First-principles data

Crystal; Space group; System; Theory; Remark; Result
gas-phase dissociative electron attachment e⁻ + GaEtCl2 → GaCl2 + C2H5⁻; -; -; CCSD(T)//ωB97X-D3(BJ); not checked against measurements; 0 K thermochemical threshold energy 3.33 eV
GaAs; F-43m; in compression along [111], other stresses relaxed; DFT (r2SCAN); -; tensile modulus at low strain 140 GPa
dissociation of adsorbed SiHCH3 into adsorbed CH3 and SiH on Si-terminated ZrSi2(021) (lattice parameters c < a < b); -; -; rev-vdW-DF2; not checked against measurements; ΔE_rxn (species adsorbed separately) -0.39 eV
I loss from SiIN(C(CH3)(NCH3))(CH3)* to give SiN(C(CH3)(NCH3))(CH3)* + I* on the Ru/Si-terminated (110) facet of RuSi (CsCl prototype); -; -; optB88-vdW//rev-vdW-DF2; not checked against measurements; ΔE_rxn (species adsorbed separately) 0.22 eV
underdense amorphous InGaZnO4 of density 5.53 g/cm³; -; "O atom (bonded to 2 Ga and 1 Zn; 3.44 Å from the defect) at an O vacancy (charge +2; the missing O was bonded to 1 In, 1 Ga and 1 Zn; nearest metals Ga at 2.0 Å, Zn at 2.1 Å, In at 2.3 Å, Ga at 2.6 Å and Ga at 3.3 Å)"; DFT (r2SCAN); "such values missed their lab check; a learned potential made the glass; includes a lasting rearrangement of the glass"; "C_Q (e²qQ/h) of ¹⁷O 4.71 MHz; quadrupolar asymmetry parameter ηQ 0.48"
TiSi2 (titanium disilicide); Fddd; interstitial O (O_{i}), alternative low-energy site, O coordinated by 2 Si, 1.26 Å from the nearest ideal Si position; r2SCAN+rVV10 on rescaled r2SCAN geometries; not checked against measurements; ZPE-uncorrected site energy measured from the r2SCAN-preferred oxygen site (coordination of 2 Si and 1 Ti) 0.04 eV
bare Ru(0001) versus methylated amorphous SiO2 (SiOCH model) with 2.8 Si-CH3 per nm² and 1.4 OH per nm²; -; "initial uptake of bis(ethylcyclopentadienyl)ruthenium after the inhibitor hexafluoroacetylacetone (enol) (100 Pa; a layer with a one-molecule gap in each cell wherever it stays), partial pressure of the precursor: 10 Pa"; transition-state theory on rev-vdW-DF2//r2SCAN+rVV10 (no better than guessing on published processes); "this method missed its lab check on sticking probabilities; first steps on ideal surfaces, not a film's selectivity; one patch of a glass that a learned potential made; the limits are for a further step that takes 1 s or no time; the slab may have a lower form; this approach missed its lab check on selectivity; uptake on Ru(0001) may be too high; uptake on SiOCH may be too high"; "minimum log10 ratio of the uptake rate on Ru(0001) to that on SiOCH at 150 °C 19.1; upper limit of log10(R_Ru(0001)/R_SiOCH) for uptake at 150 °C 22.0"
bare TiN(100); -; O atom (bonded to C and Al, and to Ti of the surface) of intact adsorbed AlMe2(OiPr), coverage 0.86 per nm²; RPBE ΔSCF on r2SCAN+rVV10 geometries; "its lab check passed, but had no case like this; the hole is probably overscreened in this small cell"; O 1s core-electron binding energy (CEBE) from EF on a scale anchored to one measured line 532.33 eV
a free-standing (01-12) film of 5 cation layers cut from α (corundum, R-3c) Al2O3; -; indexed on a 4.8 × 4.8 × 13.0 Å cell, bare; r2SCAN+rVV10; not checked against measurements; "mid-film cation–anion polar displacement (in-plane magnitude) 0.018 angstrom; absolute out-of-plane polar displacement of the cations with respect to the anions at mid-film 0.018 angstrom"
interstitial O in amorphous In-Ga-Zn oxide (In:Ga:Zn = 4:2:3); -; at a site where it rests at charge 0 as a peroxide ion, with O bonded to In at 2.11 Å, In at 2.29 Å, and O bonded to In at 2.17 Å, In at 2.21 Å; DFT (r2SCAN); "a learned potential made the glass; not checked against measurements, and a related check on crystals missed; one site in one model"; E(0/-2) - E_VBM 0.76 eV
CoSi (cobalt monosilicide); P213; antisite Co on the Si sublattice (Co_{Si}); PBEsol + defect scattering theory; "not checked against measurements; only the initial slope, as a whole at.% may add far less; the functionals differ widely"; Δρ0/c in the dilute limit 175 μΩ cm per at.%
amorphous In-Ga oxide (In:Ga = 2:1); -; Ga atom (bonded to 6 O at 1.90 to 2.14 Å), defect-free, quenched sample 2; DFT (r2SCAN); "such values missed their lab check; a learned potential made the glass"; "⁷¹Ga quadrupole coupling constant (C_Q) 23.2 MHz; quadrupolar asymmetry parameter ηQ 0.74"
reaction Ru(tmm)* → Ru* + tmm* on Ru(10-15); -; tmm: trimethylenemethane; harmonic transition-state theory on optB88-vdW//rev-vdW-DF2; "the same calculation in rev-vdW-DF2 missed its lab check on barriers; the saddle is mainly another motion than the bond's breaking"; "log10 of the forward rate coefficient in s⁻¹ at 200 °C 8.4; log10 of the forward rate coefficient in s⁻¹ at 300 °C 9.1; log10 of the forward rate coefficient in s⁻¹ at 400 °C 9.6; base-10 logarithm of the per-site reverse rate constant in s⁻¹ at 300 °C and unit coverages 9.2"
CH3CH(CH3)NC(CH3)NC(CH2)CH3* on the Ni-terminated δ-Ni2Si(100) surface (axes b < a < c); -; -; r2SCAN+rVV10//rev-vdW-DF2; the same calculation in rev-vdW-DF2 missed its lab check; formation energy referenced to gas-phase CH4, NH3 and H2 6.37 eV
the reaction chain-C6* → CCCCC* + C* on Si-terminated CoSi2(111); -; chain-C6: a chain of bare carbon atoms; harmonic transition-state theory on optB88-vdW//rev-vdW-DF2; "the same calculation in rev-vdW-DF2 missed its lab check on barriers; the surface itself rearranges"; "log10 of the forward rate coefficient in s⁻¹ at 200 °C 0.9; log10 of the forward rate coefficient in s⁻¹ at 300 °C 3.1; log10 of the forward rate coefficient in s⁻¹ at 400 °C 4.6"
gas-phase dissociation TeCl(NMe2) → Te(NMe2) + Cl; -; -; r2SCAN-D4//ωB97X-D3(BJ); not checked against measurements; bond cleavage energy at 0 K 2.73 eV